Simulation summary

polar o-Hf0.5Zr0.5O2 with 12.5% of the cations replaced by In and 3.12% of the O sites left vacant as compensation, no applied stress, random alloy modelled by one Hf14Zr14In4O62 SQS, single-domain, axis convention: 1 the longest axis, 3 parallel to P on the fluorite-referenced branch by LDA (remark: not checked against measurements; the polar phase is strongly distorted; functionals disagree widely) → piezoelectric constant e33 -0.23 C/m²
O-doped wurtzite Al0.75Sc0.25N with O on 6.25% of anion sites and charge-compensating vacancies on 2.08% of cation sites, (0001) film, biaxial strain ε = -1%, one Al35Sc12N45O3 quasirandom cell, no domain walls by LDA (remark: not checked against measurements) → piezoelectric constant e33 1.99 C/m², piezoelectric constant e31 -0.75 C/m², piezoelectric constant e15 -0.36 C/m², piezoelectric constant e31,f of a clamped film -1.74 C/m²
Hf0.5Zr0.5O2 in the polar orthorhombic Pca2_1 structure with Al replacing 12.5% and Ce replacing 6.25% of the cations, charge-balanced by vacancies on 3.12% of the O sites, no applied stress, random alloy modelled by one Hf13Zr13Al4Ce2O62 SQS, single-domain, axis convention: 1 the longest axis, 3 parallel to P on the fluorite-referenced branch by r2SCAN+rVV10 (remark: not checked against measurements) → piezoelectric constant e33 -2.12 C/m², piezoelectric constant e31 -1.42 C/m², piezoelectric constant e32 -2.30 C/m², piezoelectric constant e15 -0.06 C/m², piezoelectric constant e24 0.72 C/m²
wurtzite AlN with 8.33% In on the cation sublattice, fully relaxed, single Al44In4N48 SQS, single domain by r2SCAN (remark: not checked against measurements) → piezoelectric constant e33 1.39 C/m², piezoelectric constant e31 -0.57 C/m², piezoelectric constant e15 -0.32 C/m², piezoelectric constant e31,f of a clamped film -0.97 C/m²
ZrO2:Ti (Pca2₁, Ti on 12.5% of cation sites), Zr28Ti4O64 SQS (one configuration), (111) film, in-plane strain +2% biaxial, single domain, long axis labelled 1, polarization axis labelled 3 with its sense taken from the fluorite parent by r2SCAN (remark: not checked against measurements; the polar phase is strongly distorted) → piezoelectric constant e33 -2.80 C/m², piezoelectric constant e31 -4.25 C/m², piezoelectric constant e32 -2.94 C/m², piezoelectric constant e15 -0.45 C/m², piezoelectric constant e24 0.77 C/m²
wurtzite ZnO with Be on 25% of the cation sites, stress-free, one quasi-random Zn36Be12O48 cell, single domain by PBEsol (remark: not checked against measurements; functionals disagree widely) → piezoelectric constant e33 1.06 C/m²
Zn/Zr co-substituted wurtzite GaN with cation-site fractions of 4.17% Zn and 4.17% Zr, fully relaxed, single Ga44Zn2Zr2N48 SQS, single domain by r2SCAN (remark: not checked against measurements) → piezoelectric constant e33 0.85 C/m², piezoelectric constant e31 -0.42 C/m², piezoelectric constant e15 -0.28 C/m², piezoelectric constant e31,f of a clamped film -0.65 C/m²
O-deficient orthorhombic Pca2_1 Hf0.5Zr0.5O2 with uncompensated vacancies on 1.56% of the O sites, no applied stress, random alloy modelled by one Hf16Zr16O63 SQS, single-domain, axis convention: 1 the longest axis, 3 parallel to P on the fluorite-referenced branch by r2SCAN (remark: not checked against measurements) → piezoelectric constant e33 -1.53 C/m², piezoelectric constant e31 -1.75 C/m², piezoelectric constant e32 -1.62 C/m², piezoelectric constant e15 -0.27 C/m², piezoelectric constant e24 0.68 C/m²
polar orthorhombic (Pca21) ZrO2 with La on 6.25% of the cation sites and F on 3.12% of the anion sites, stress-free, one quasi-random Zr30La2O62F2 cell, single domain, axis 1 the long one and 3 along the polarization as counted from fluorite by r2SCAN+rVV10 (remark: not checked against measurements) → piezoelectric constant e33 -1.69 C/m², piezoelectric constant e31 -1.73 C/m², piezoelectric constant e32 -1.67 C/m², piezoelectric constant e15 -0.26 C/m², piezoelectric constant e24 0.79 C/m²
polar o-HfO2 with 3.12% of the cations replaced by Ca and 1.56% of the O sites left vacant as compensation, Hf31CaO63 SQS (one configuration), (001) film, in-plane strain -2% biaxial, single domain, long axis labelled 1, polarization axis labelled 3 with its sense taken from the fluorite parent by PBEsol (remark: not checked against measurements) → piezoelectric constant e33 -0.68 C/m², piezoelectric constant e31 -0.66 C/m², piezoelectric constant e32 -1.43 C/m², piezoelectric constant e15 0.00 C/m², piezoelectric constant e24 0.76 C/m²
polar o-ZrO2 with 6.25% of the cations replaced by Gd and 1.56% of the O sites left vacant as compensation, Zr30Gd2O63 SQS (one configuration), (001) film, in-plane strain -3% biaxial, single domain, long axis labelled 1, polarization axis labelled 3 with its sense taken from the fluorite parent by r2SCAN (remark: not checked against measurements; functionals disagree widely) → piezoelectric constant e33 0.75 C/m²
polar orthorhombic Hf0.5Zr0.5O2 doped with 6.25% La (cation-site basis) with both compensating (1.56%) and uncompensated (3.12%) vacancies on the O sites, no applied stress, random alloy modelled by one Hf15Zr15La2O61 SQS, single-domain, axis convention: 1 the longest axis, 3 parallel to P on the fluorite-referenced branch by HSE06 (remark: not checked against measurements) → piezoelectric constant e33 -1.43 C/m², piezoelectric constant e31 -1.64 C/m², piezoelectric constant e32 -1.55 C/m², piezoelectric constant e15 -0.35 C/m², piezoelectric constant e24 0.47 C/m²